1. hexagonal Ag3Al5 (space group P-6m2): DFT (LDA) volume 15.9 Å³/atom
2. tetragonal Pb2SeTe (space group P4/nmm): SOGGA volume 30.5 Å³/atom
3. tetragonal CMgSbSc2 (space group P4/mmm): DFT-HSE06 volume 17.9 Å³/atom
4. hexagonal AuIn2Ni3 (space group P6/mmm): MACE-MPA-0 (machine-learned potential) volume 17.2 Å³/atom
5. Sr2LaRuO6 (space group P-1): DFT-HSE06 (remark: not the ground state) volume 14.6 Å³/atom
6. MgIrSb (space group F-43m): DFT-r2SCAN volume 20.0 Å³/atom
7. orthorhombic O2PbTiZr (space group Cmcm): optB88-vdW (remark: doubtful) volume 15.8 Å³/atom
8. cubic GeSi7 (space group P-43m), -1.2% uniaxial strain parallel to [111]: GFN1-xTB (tight binding) volume 22.1 Å³/atom